Relaxed structures from a DFT study of these cases:
- solid Os(C5Me5)H5; molecular crystal
- gaseous Os(C5Me5)H5

They can include metastable forms, forms that only their symmetry keeps from distorting, and reference structures, such as a clean host or a free molecule. Many lattices were held, and may come from another functional.

The crystal (OsC10H20), relaxed in rev-vdW-DF2 with the lattice free:
{"group": "P2_12_12", "cell": {"a": 13.239, "b": 13.257, "c": 6.061}, "sites": [["C", "4c", 0.0451, 0.8252, 0.7759], ["C", "4c", 0.0666, 0.3456, 0.2451], ["C", "4c", 0.1286, 0.1132, 0.2706], ["C", "4c", 0.1294, 0.6014, 0.7424], ["C", "4c", 0.1525, 0.7966, 0.7334], ["C", "4c", 0.1712, 0.3054, 0.2743], ["C", "4c", 0.1917, 0.6952, 0.7254], ["C", "4c", 0.2, 0.2006, 0.2792], ["C", "4c", 0.2327, 0.976, 0.7811], ["C", "4c", 0.2375, 0.8656, 0.734], ["H", "4c", 0.0088, 0.2953, 0.315], ["H", "4c", 0.0089, 0.229, 0.7052], ["H", "4c", 0.0275, 0.9003, 0.7087], ["H", "4c", 0.0321, 0.8276, 0.9558], ["H", "4c", 0.0504, 0.3538, 0.067], ["H", "4c", 0.0553, 0.6106, 0.6622], ["H", "4c", 0.0568, 0.1304, 0.3537], ["H", "4c", 0.0581, 0.4205, 0.3217], ["H", "4c", 0.1113, 0.0954, 0.0968], ["H", "4c", 0.1156, 0.584, 0.9182], ["H", "4c", 0.1549, 0.8662, 0.3188], ["H", "4c", 0.1584, 0.7074, 0.2923], ["H", "4c", 0.1612, 0.0449, 0.3451], ["H", "4c", 0.1622, 0.01, 0.7205], ["H", "4c", 0.1675, 0.5356, 0.6694], ["H", "4c", 0.1839, 0.2102, 0.7173], ["H", "4c", 0.1849, 0.3684, 0.6913], ["H", "4c", 0.2044, 0.5179, 0.2944], ["H", "4c", 0.2342, 0.7933, 0.148], ["H", "4c", 0.2363, 0.9882, 0.9609], ["Os", "4c", 0.2375, 0.7849, 0.4136]]}

A free molecule (10 C, 20 H and 1 Os atoms), relaxed in rev-vdW-DF2:
31
pbc="F F F"
H -1.43 -2.335 -2.065
H -1.35 -0.767 -2.902
H 0.106 -1.776 -2.769
H -3.388 0.079 -0.441
H -2.592 0.82 -1.851
H -2.763 1.743 -0.346
H 1.291 -3.164 -0.013
H 1.881 -2.28 -1.442
H 2.615 -1.984 0.146
H -0.424 1.772 2.732
H -1.901 0.777 2.706
H -1.767 2.214 1.663
H 1.46 0.466 2.904
H 1.044 -1.264 2.976
H 2.464 -0.718 2.05
H 1.702 2.295 -1.224
H 1.452 2.162 0.503
H -0.009 2.47 -0.947
H 2.419 0.787 -0.725
H 0.952 1.082 -2.209
C -0.798 -1.447 -2.239
C -2.564 0.744 -0.755
C 1.667 -2.187 -0.368
C -1.208 1.365 2.079
C 1.43 -0.463 2.32
C -0.464 -0.793 -0.936
C -1.252 0.209 -0.275
C 0.658 -1.115 -0.1
C -0.624 0.513 0.996
C 0.569 -0.315 1.105
Os 0.822 1.11 -0.574

A free molecule (10 C, 20 H and 1 Os atoms), relaxed in rev-vdW-DF2:
31
pbc="F F F"
H 1.326 -0.946 -2.991
H 0.922 -2.399 -2.044
H -0.358 -1.515 -2.894
H 3.201 -1.13 0.055
H 2.1 -2.524 -0.076
H 2.349 -1.742 1.494
H -0.801 1.85 -2.77
H -1.711 0.321 -2.79
H -2.245 1.656 -1.748
H 2.135 1.596 2.119
H 1.692 0.018 2.814
H 0.563 1.381 2.928
H -0.309 3.395 0.336
H -1.926 2.657 0.263
H -0.989 2.59 1.77
H -2.095 -0.151 1.599
H -2.152 -1.853 1.263
H -0.617 -1.566 2.047
H -2.392 -1.083 -0.275
H -0.908 -2.481 0.208
C 0.572 -1.396 -2.321
C 2.247 -1.553 0.417
C -1.361 1.135 -2.142
C 1.3 0.891 2.276
C -0.915 2.537 0.676
C 0.365 -0.538 -1.113
C 1.111 -0.621 0.133
C -0.488 0.623 -1.041
C 0.694 0.496 0.966
C -0.287 1.255 0.23
Os -1.024 -0.903 0.611

A free molecule (10 C, 20 H and 1 Os atoms), relaxed in rev-vdW-DF2:
31
pbc="F F F"
H -2.72 0.956 -1.803
H -2.77 1.751 -0.21
H -1.708 2.385 -1.479
H -2.954 -1.433 0.866
H -2.909 0.228 1.506
H -2.036 -1.064 2.347
H 0.425 0.507 -3.357
H 0.301 2.077 -2.529
H 1.824 1.167 -2.477
H 1.495 -2.458 1.591
H 0.088 -3.293 0.888
H -0.1 -2.293 2.349
H 2.806 -1.714 -0.116
H 2.113 -2.089 -1.711
H 2.917 -0.526 -1.431
H 1.179 2.078 1.988
H 2.177 0.917 1.173
H 0.617 0.515 2.523
H 0.995 2.43 0.295
H -0.535 2.007 1.649
C -2.107 1.462 -1.037
C -2.311 -0.68 1.355
C 0.73 1.069 -2.457
C 0.42 -2.364 1.385
C 2.269 -1.284 -0.971
C -1.008 0.563 -0.563
C -1.097 -0.4 0.525
C 0.263 0.363 -1.223
C 0.129 -1.178 0.52
C 0.953 -0.705 -0.559
Os 0.553 1.002 0.963
